DFT results

formula & theory & remark & result \\
\hline
IrSi(010) (Pnma) on top of CoSi$_2$(111) (Fm$\bar{3}$m) & r²SCAN+rVV10 & - & work of separation 3.13 J/m²; shortest distance across 2.25 Å; contact potential -0.16 eV \\
TiSi$_2$(010) (Cmcm) on top of BeS(110) (F$\bar{4}$3m) & r²SCAN+rVV10 & - & shortest distance across 2.39 Å; interface dipole -0.56 eV \\
V$_2$AlC/GaN(000$\bar{1}$) metal-semiconductor junction & r²SCAN with HSE06 band edges & this method failed its lab check & electron barrier -0.04 eV; hole barrier 3.20 eV \\
film of Ti(0001) on TiAl-terminated Ti$_3$AlN(111) & r²SCAN+rVV10 & this method failed its lab check & work of separation 4.50 J/m²; work of adhesion (at most twice the metal's surface energy) 4.50 J/m² \\
SrTiO$_3$–KNbO$_3$ heterointerface, (001) orientation, at the in-plane lattice constant of KTaO$_3$ & a dielectric-dependent hybrid with spin–orbit coupling & this method failed a lab check: barrier for electrons & electron barrier from the first layer into the second -0.679 eV \\
PrCd(100) (Pm$\bar{3}$m) on top of Ca$_3$Ti$_2$O$_7$(100) (Cmc2$_1$) & r²SCAN+rVV10 & this method failed a lab check: work of separation & work of separation 1.91 J/m² \\
F-43m InP(100) on F-43m GaAs(100), fit 2 & r²SCAN+rVV10 with HSE06 band edges & - & valence offset (film less substrate) -0.44 eV \\
Sb(01$\bar{1}$5) (R$\bar{3}$m) on top of La$_2$Si$_2$O$_7$(100) (P2$_1$/c) & r²SCAN+rVV10 & this method failed a lab check: work of separation & work of separation 0.33 J/m² \\